formula & space group & case & functional & remark & surface energy σ [J/m2] \\
\hline
Al$_2$PAs (11-20) surface & R3m, rhombohedral & 5.9-Å-thick slab & PBE+D3(BJ) & doubtful: it includes the strain energy of another functional's geometry & 1.10 \\